Q: What does N12 give for Al2 Mg2 Mn1 Ru1 (Cmmm)?
A: The cell volume per atom is 17.8 Å^3/atom.

Q: What does PET-OMat-S (machine-learned potential) give for Ca6 Se8 Zr1 (Fm-3m) (ε_biax = -1.2% in the (111) plane)?
A: The cell volume per atom is 27.2 Å^3/atom.

Task: estimate the r²SCAN result for stannite-type Cu2ZnGeTe4.
Answer: cell volume per atom 27.2 Å^3/atom

Q: What does GGA-PBEsol give for Br1 Ca2 N1 (R-3m)?
A: The cell volume per atom is 19.9 Å^3/atom.

Q: What does optB88-vdW give for Ag2InGaS4 (I-4)?
A: The cell volume per atom is 23.9 Å^3/atom.

Task: estimate the r²SCAN+rVV10 result for S1 Se1 Te4 Zr3 (P3m1) (ε_biax = +1% in the (0001) plane).
Answer: cell volume per atom 29.1 Å^3/atom

Q: What does r²SCAN+rVV10 give for Mn1 Ni1 Pd1 Se6 (P312) (remark: not the ground state)?
A: The cell volume per atom is 19.7 Å^3/atom.

Task: estimate the SCAN+rVV10 result for Cu4 S4 Zr1 (I-42m).
Answer: cell volume per atom 18.0 Å^3/atom